r²SCAN gives Sr₂Ni₃GaGe₄ (P4̄m2) a spectral position of the reflectivity minimum of 420 nm and a reflectance at the dip of 35 %.

r²SCAN gives Y₃Mg₃Ag₂Ga (P6̄2m) an average Bader volume of Y of 18.6 Å³, an average Bader volume of Mg of 9.1 Å³, an average Bader volume of Ag of 41.0 Å³ and an average Bader volume of Ga of 44.5 Å³.

HSE predicts that ZnGa₂TeSe₃ (P1) has a computed minimum direct energy gap of 2.19 eV, a computed band gap with SOC of 2.06 eV and a computed smallest same-k valence-to-conduction gap with SOC of 2.06 eV.

r²SCAN gives Ni₅RhZn₄ (P4/mmm) a 400–700 nm absorption cross section per volume of a sphere in water in the small-particle limit of 21 μm²/μm³ and a 700–1350 nm absorption cross section per volume of a sphere in water in the small-particle limit of 4.2 μm²/μm³.

r²SCAN predicts that Ca₂RuRhSi₂ (P4̄m2) has an interband part of Im ε(ω) at a photon energy of 0.5 eV of 3.2, an interband part of Im ε(ω) at a photon energy of 0.75 eV of 4.2, an interband part of Im ε(ω) at a photon energy of 1 eV of 30, an interband part of Im ε(ω) at a photon energy of 1.25 eV of 29, an interband part of Im ε(ω) at a photon energy of 1.5 eV of 19 and an interband part of Im ε(ω) at a photon energy of 2 eV of 14.

r²SCAN predicts that HfIr₆Al₅ (Immm) has a real part ε_1 of the complex permittivity for 633 nm light of 3.9 and an imaginary part of the dielectric constant at a wavelength of 633 nm of 13.

r²SCAN+rVV10 shifted to the HSE06 gap gives Cs₂ScI₅ (I4mm) an E_onset (direct absorption, α = 1/μm) of 3.80 eV, a computed excess of the optical onset over the energy gap of 0.13 eV, an E_onset (direct absorption, α = 10/μm) of 3.90 eV, a direct-transition absorption coefficient α(589 nm) of 0.00 per μm and an ideal solar conversion efficiency of a 0.5 micron thick PV cell without phonon-assisted absorption of 0.4 %.

r²SCAN+U gives Ba₃Nb₂VO₉ (P3̄m1) a conduction-band effective mass of 0.87 mₑ.